At the PBEsol with spin–orbit coupling level, rock salt ScSb shows a plasma energy ħω_p of 3.0 eV, a root-mean-square Fermi velocity of 0.67 ×10⁶ m/s, a N_↑(E_F) + N_↓(E_F) of 0.19 per eV per atom, a dimensionless electron–phonon coupling (EPC) strength λ of 0.12, an electron–phonon transport coupling constant λ_tr of 0.13 and a λ_tr-weighted median phonon energy of 26 meV.
According to r2SCAN, scandium nickel carbide (Sc3NiC4) (#71) has a plasma energy ħω_p of 2.6 eV, a root-mean-square Fermi velocity of 0.37 ×10⁶ m/s, a N_↑(E_F) + N_↓(E_F) of 0.22 per eV per atom, a dimensionless electron–phonon coupling (EPC) strength λ of 0.27, an electron–phonon transport coupling constant λ_tr of 0.28 and a λ_tr-weighted median phonon energy of 45 meV.
At the r2SCAN level, Y3ZrRh4 (P4/mmm) shows a plasma energy ħω_p of 4.1 eV, a root-mean-square Fermi velocity of 0.51 ×10⁶ m/s, a N_↑(E_F) + N_↓(E_F) of 0.48 per eV per atom, a dimensionless electron–phonon coupling (EPC) strength λ of 0.22, an electron–phonon transport coupling constant λ_tr of 0.24 and a λ_tr-weighted median phonon energy of 11 meV.
According to r2SCAN, intermetallic Zr3Rh (#63) has a plasma energy ħω_p of 3.1 eV, a root-mean-square Fermi velocity of 0.27 ×10⁶ m/s, a N_↑(E_F) + N_↓(E_F) of 1.03 per eV per atom, a dimensionless electron–phonon coupling (EPC) strength λ of 0.86, an electron–phonon transport coupling constant λ_tr of 0.76 and a λ_tr-weighted median phonon energy of 14 meV. Experiment gives Zr75Rh25 (amorphous) an electron–phonon coupling constant of 0.71 (by McMillan's formula, derived from measured Tc and Debye temperature).
At the r2SCAN level, YRhAl (Pnma) shows a plasma energy ħω_p of 3.7 eV, a root-mean-square Fermi velocity of 0.41 ×10⁶ m/s, a ħω_ln of 13 meV, a λ-weighted rms phonon frequency √⟨ω²⟩ of 17 meV, an Eliashberg function moment 2∫ω α²F(ω) dω of 160 meV² and a λ-weighted median phonon energy of 13 meV.
According to r2SCAN, scandium boride (ScB4) (#127) has a plasma energy ħω_p of 3.3 eV, a root-mean-square Fermi velocity of 0.58 ×10⁶ m/s, a N_↑(E_F) + N_↓(E_F) of 0.12 per eV per atom, a dimensionless electron–phonon coupling (EPC) strength λ of 0.35, an electron–phonon transport coupling constant λ_tr of 0.37 and a λ_tr-weighted median phonon energy of 20 meV.
At the r2SCAN level, Sc2GaN (R-3m) shows a plasma energy ħω_p of 4.6 eV, a root-mean-square Fermi velocity of 0.50 ×10⁶ m/s, a N_↑(E_F) + N_↓(E_F) of 0.49 per eV per atom, a dimensionless electron–phonon coupling (EPC) strength λ of 0.51, an electron–phonon transport coupling constant λ_tr of 0.66 and a λ_tr-weighted median phonon energy of 9.9 meV.
At the PBEsol with spin–orbit coupling level, Zr4Sb2AsP (#164) shows a plasma energy ħω_p of 2.2 eV, a root-mean-square Fermi velocity of 0.37 ×10⁶ m/s, a N_↑(E_F) + N_↓(E_F) of 0.28 per eV per atom, a dimensionless electron–phonon coupling (EPC) strength λ of 0.15, an electron–phonon transport coupling constant λ_tr of 0.17 and a λ_tr-weighted median phonon energy of 21 meV.